Simulation summary

SCAN predicts that Na3Li2SbO5 [No. 8] (remark: doubtful: it includes the strain energy of another functional's geometry) has a mixing energy relative to Li5SbO5 and Na5SbO5 in the C2/m structure of 37.28 meV per atom.